Calculated properties

## Ca4Pt3 in #166, neutral V_Pt (site 2 of 2), 28-atom cell, Pt-rich growth conditions
r2SCAN results
formation energy: 2.23 eV